Calculated properties

Rh₂Al₅ in P6₃/mmc, Ga_Al (next to 6 Al and 6 Rh), 1/20 substitution; r²SCAN; lattice constant a: 7.900 Å; lattice constant c: 7.840 Å; mean distance from the doped site to its 12 nearest neighbours: 2.662 Å; change in volume per atom: 0.088 %
Sc₂S₃ in Fddd, Br_S (site 2 of 2), 1/24 substitution; HSE06 (remark: doubtful: it includes the strain energy of another functional's geometry); substitution energy: 0.7 eV
Nb₂O₅ in Pbam; HSE06; computed band gap: 3.9 eV [measured: Nb2O5 (phase not stated): band gap = 3.4 eV (n-type)]
K₂TiBr₄I₂(001) surface in C2/m, d_slab = 18.7 Å; TPSS (remark: doubtful: it includes the strain energy of another functional's geometry); surface energy: 0.0 J/m²
Sc₄RuCu₂Ga in R3̄m, Sn_Ga, 1/4 substitution; r²SCAN; density of states within about 0.4 eV of the Fermi level: 0.565 states/eV per atom
Pd5Al3 in Pbam; PBEsol; density of states within about 0.4 eV of the Fermi level: 0.322 states/eV per atom
ZrCuSn in P31m, neutral Zr-on-Sn antisite (6-fold site), 27-atom cell; r²SCAN; mean outward shift of the defect site's first shell of neighbours: 0.049 Å; largest shift of a host atom: 0.110 Å
In₅Se₈ in I4̄m2, Pb_In (6-fold site), 1/10 substitution; r²SCAN+SOC (remark: doubtful: the average over energy may be far from the value at the Fermi level itself, and can even change the other way); density of states within about 0.4 eV of the Fermi level: 0.566 states/eV per atom
BaAg₂Zn₂ in I4/mmm; TM (remark: doubtful: it includes the strain energy of another functional's geometry); energy of formation: -0.1 eV per atom
LaScNi₄ in F4̄3m, Zr_Sc, 1/4 substitution; HSE06; substitution energy: 0.8 eV
Hf₃ZrMn₂ in P4/mmm; PBEsol; lattice constant a: 3.150 Å; lattice constant c: 10.50 Å
Ca₅Ir₃O₁₂ in P6̄2m, In_Ir, 1/6 substitution; r²SCAN; substitution energy: -0.9 eV
Cd₃HgTe₄ in Amm2, Ga_Hg, 1/4 substitution; PBEsol (remark: doubtful); substitution energy: 0.1 eV
Cs₃VO₂S₂ in Imm2; HSE06; mean electron mass: 1.63 electron masses
Fe₆Co₂PdPtNi₆ in Fmm2; PBEsol+DMFT; computed band gap: 0.0 eV
MgHg6Te7 in Cm, As substituting for Te (site 7 of 7), 1 in 21; PBEsol; substitution energy: 0.9 eV